At the r2SCAN with spin–orbit coupling level, Ba₃Si₄P₆ (P2₁/m, No. 11) (remark: The undoped crystal's own electrons and holes change the coefficient by 10 μV/K or more up to 10¹⁹ per cm³ at 900 K, and the second set's often at heavier doping and lower temperature too. Those values hang on the gap, and on giving electrons and holes the same relaxation time. r2SCAN usually makes a gap too narrow. HSE06 gives these bands a gap of 1.08 eV) shows a 600 K intrinsic carrier concentration of 5.3e+16 cm⁻³ and a 900 K intrinsic carrier concentration of 1.1e+18 cm⁻³.
According to r2SCAN with spin–orbit coupling, Sb4Se3 (R-3m) (remark: The undoped crystal's own electrons and holes change the coefficient by 10 μV/K or more up to 10¹⁹ per cm³ at 300 K, up to 10²⁰ at 600 K and up to 10²⁰ at 900 K, and the second set's often at heavier doping and lower temperature too. Those values hang on the gap, and on giving electrons and holes the same relaxation time. r2SCAN usually makes a gap too narrow. HSE06 gives these bands a gap of 0.04 eV) has a 300 K intrinsic carrier concentration of 3.4e+18 cm⁻³, a 600 K intrinsic carrier concentration of 2.1e+19 cm⁻³ and a 900 K intrinsic carrier concentration of 5.8e+19 cm⁻³.
According to r2SCAN with spin–orbit coupling, ZnAl₂B₂₈ (zinc aluminum boride) (P1, No. 1) (remark: The undoped crystal's own electrons and holes change the coefficient by 10 μV/K or more up to 10¹⁹ per cm³ at 900 K, and the second set's often at heavier doping and lower temperature too. Those values hang on the gap, and on giving electrons and holes the same relaxation time. r2SCAN usually makes a gap too narrow. HSE06 gives these bands a gap of 1.27 eV) has a 600 K intrinsic carrier concentration of 6.6e+16 cm⁻³ and a 900 K intrinsic carrier concentration of 1.9e+18 cm⁻³.
According to HSE06 with spin–orbit coupling, antifluorite Mg2Ge (Fm-3m) has a 300 K intrinsic carrier concentration of 2.5e+15 cm⁻³, a 600 K intrinsic carrier concentration of 6.3e+17 cm⁻³ and a 900 K intrinsic carrier concentration of 5.4e+18 cm⁻³.